First-principles data

SevenNet-0 (machine-learned potential) run on Na2MnZnSb2 (P-4m2) finished: average volume per atom = 25.1 Å³ per atom
PBE+D3(BJ) run on ZrTiSn2Se8 (P2/m) finished: density of states within about 0.4 eV of the Fermi energy = 0.312 states/eV per atom
DFT (PBEsol) run on B1 columbium carbide finished: density of states within about 0.2 eV of the Fermi energy = 0.360 states/eV per atom, mean Fermi velocity ⟨vF⟩ = 8.177 10⁵ m/s, G_Hill = 214.3 GPa, VRH-averaged elastic modulus E = 526.0 GPa, c11 = 715.3 GPa, c12 = 124.4 GPa [measured: shear modulus 182 GPa, Young's modulus 580 GPa, C11 620 GPa (rock salt, single crystal), C12 200 GPa (rock salt, single crystal)]
DFT (PBE) run on cubic barium difluoride (No. 225) finished: lattice parameter a = 6.283 Å, mass per unit volume = 4.696 g/cm3, average nearest-neighbor distance ⟨dNN⟩ = 2.721 Å, shortest F–X distance (X in the first shell) = 2.721 Å, longest F bond length in the first coordination shell = 2.721 Å [measured: a = 6.196 Å (cubic), density 4.89 g/cm³ (printed as specific gravity)]
SevenNet-l3i5 (machine-learned potential) run on tetragonal perovskite Ti2LaLiO6 finished: c44 = 67.05 GPa, Poisson's ratio (Hill) = 0.302, longitudinal sound velocity vl (polycrystalline) = 7.781 km/s, S-wave velocity of the polycrystalline material = 4.143 km/s, Debye temperature from elastic constants = 604.4 K
DFT (PBEsol) run on ordered In0.25Ga0.75P (No. 160), (0001) in-plane biaxial strain of -3% finished: average electron effective mass = 0.38 m0
GFN1-xTB (tight binding) run on InGa5As6 (No. 156) finished: K0 = 58 GPa
PET-MAD-S 1.6+D3(BJ) (machine-learned potential) run on B4N3As (P-6m2) finished: average volume per atom = 11.9 Å³ per atom
PBE+D3 run on Al3LuO6 (No. 146), (11-20) in-plane biaxial strain of +2.25% finished: calculated VBM–CBM gap = 4.58 eV
r2SCAN meta-GGA run on Hf3TiO8 (I-42m), +2.4% uniaxial strain along [110], other dimensions held finished: calculated VBM–CBM gap = 3.72 eV
GW (G0W0@PBE) run on lead(II) titanate (No. 221), using the PbHfO3 cell parameters finished: calculated direct gap Eg,dir = 2.677 eV
optB88-vdW run on GeBi2Sb2Te7 (No. 156) finished: formation energy per atom = -0.18 eV atom⁻¹